Simulation summary

crystal & space group & method & result \\
\hline
Rb3ScSb2Te6 & C2/m & r²SCAN+rVV10 & electron density of states mass 1.5 m_e; effective density of conduction states at 300 K 4.8e+19 per cm³; distance to the next conduction band 0.23 eV; hole mass 0.51 m_e; hole density of states mass 3.8 m_e; effective density of valence states at 300 K 1.8e+20 per cm³ \\
CaRh2Ga2 & P4/nmm & r²SCAN & permittivity at 633 nm (ε1) -8.9; permittivity at 633 nm (ε2) 18 \\
KNO3 phase IV & Pnma & r²SCAN & hole mass (along b) 3.9 m_e; hole mass (along c) 18 m_e; hole mass (along a) 21 m_e \\
Nowotny–Juza ZnLiAs & - & r²SCAN & mean Bader charge (Li) 0.87 e; mean Bader charge (Zn) 0.49 e; mean Bader charge (As) -1.36 e \\
Al$_3$FeZn$_2$O$_8$ & R$\bar{3}$m & r²SCAN+U & mean Bader charge (Zn) 1.34 e; mean Bader charge (Fe) 1.92 e; mean Bader charge (Al) 2.58 e; mean Bader charge (O) -1.54 e \\
C10H8FeN4O2 & P-1 & r²SCAN+rVV10 & energy above hull 350 meV/atom; cohesive energy 5.06 eV/atom; density 1.77 g/cm³ \\
ordered Mg$_{0.5}$Cd$_{0.5}$SnP$_2$ & I$\bar{4}$ & r²SCAN+rVV10 & elastic constant (C16) -0.6 GPa \\
InNb$_4$C$_2$O & P$\bar{6}$m2 & r²SCAN & interband ε2 (0.5 eV) 80; interband ε2 (0.75 eV) 48; interband ε2 (1 eV) 35; interband ε2 (1.25 eV) 24; interband ε2 (1.5 eV) 20; interband ε2 (2 eV) 17 \\